compound & symmetry & case & theory & remark & result \\
\hline
orthorhombic AuK₃Rb₂O₂Te & Pmm2, orthorhombic & with the lattice vectors of Rb₂K₃AgO₂Te & RS-DDH & - & calculated min. direct gap 3.661 eV \\
monoclinic TlCaSbBr₂Cl₄ & C2, monoclinic & - & HSE06+BSE & - & binding energy of the lowest zero-momentum exciton 0.702 eV; excitation energy of the lowest-lying bright excitonic state 3.155 eV; index of refraction n at a wavelength of 589 nm accounting for electron-hole attraction 2.339 \\
tetragonal Rb₂AsOF₅ & I4mm, tetragonal & - & SevenNet-l3i5 (machine-learned potential) & without LO-TO splitting & highest phonon wavenumber at q = 0 (without LO–TO splitting) 849 cm^-1 \\
cubic Be₄Te₃O & P-43m, cubic & - & r2SCAN+D4 & - & average volume per atom 18 Å³/atom \\
rhombohedral ordered Mg₀.₅Cd₀.₅S₀.₅Te₀.₅ & R3m, rhombohedral & - & DFT-PBEsol & - & lattice parameter a 4.299 Å; c 21.18 Å; theoretical density 4.356 g/cm3; mean NN distance 2.584 Å \\
Sc2Pt2BiSb & P-4m2 & - & PET-OMAD-S (machine-learned potential) & - & incompressibility 112 GPa \\
CdZn2S3 & Imm2 & - & DFT-HSE06 & - & calculated E_g 2.8 eV \\
cubic RhTiLiSi & F-43m, cubic & - & DD-RSH-CAM & - & calculated E_g 1.7 eV \\